Calculated properties

When a surface Ru atom (bonded to O and 9 Ru, and to Cl of the adsorbate; 1.1 Å below the adsorbate-free surface's top heavy atom; one of 2 alike) beside intact adsorbed NbCl5 on Ru(0001), with a quarter layer of O in hcp hollows (2×2) (coverage 0.99 per nm²) is calculated with RPBE ΔSCF on r²SCAN+rVV10 geometries (remark: its lab check passed, but had no case like this), the BE(Ru 3d5/2) relative to the Fermi edge with single-line experimental calibration is 280.13 eV and the Ru 3d5/2 core-level shift with respect to the substrate line is 0.13 eV.